Calculated properties

## cubic CaLaAu2 in Fm-3m, cubic
r2SCAN results
calculated energy gap: 0.0 eV

## hexagonal BaCuAs in P-6m2, hexagonal
PBEsol results
arithmetic mean of the Voigt and Reuss shear moduli: 36.94 GPa
Hill-averaged Young's modulus: 91.70 GPa
second-order elastic constant C11: 122.4 GPa
second-order elastic constant C12: 39.64 GPa
second-order elastic constant C13: 28.66 GPa
second-order elastic constant C33: 98.01 GPa